First-principles data

compound; space group; system; method; remark; result
Mo; Im-3m; niobium atoms randomly occupying molybdenum lattice sites, c = 6.0/100 per lattice site; PBEsol; -; "density 10.4 g/cc; ΔV/V0 vs. the defect-free crystal with equal site count (uncertainty ≥ 0.5 percentage points) 0.9 %"
gaseous Zn(iPr-amd)(C2H5); -; 10 Pa in 100 Pa of N2, iPr-amd: N,N'-diisopropylacetamidinate; unimolecular rate theory on r²SCAN-D4//PBE0-D3(BJ); "the same calculation in ωB97M-V missed its lab check on main-group rates; faster routes may be missing"; base-10 logarithm of the total one-step unimolecular dissociation rate in s⁻¹ at 400 °C -0.4
F-terminated Si(100)-(2×1), one F per dimer atom; -; etch step Br(g) → Br (on its neighbour Si), with the surface's Si-Si parted (the first reaction of Br• near the Si-Si dimer bond of (*Si)2(*SiF)SiF), 1.18 nm² slab cell; r²SCAN+rVV10; "the path was followed in a higher electronic state; without the halogen atom's spin-orbit coupling"; ZPVE correction to ΔE_rxn (product relative to separated reactants) 0.01 eV
amorphous In-Ga-Zn oxide (In:Ga:Zn = 1:2:1); -; O atom (bonded to 1 In and 2 Ga at 1.82 to 2.20 Å), defect-free, quenched sample 7; LAK on r²SCAN geometries; "such values missed their lab check; a learned potential made the glass"; ¹⁷O quadrupolar coupling constant C_Q 5.28 MHz